Computed values

DD-RSH-CAM run on alpha-aluminum oxide, Y_Al (remark: this charge state isn't settled) finished: Y–O nearest-neighbour bond length for charge +2 = 2.00 angstrom, off-centre displacement of the Y atom at charge +2 = 0.51 angstrom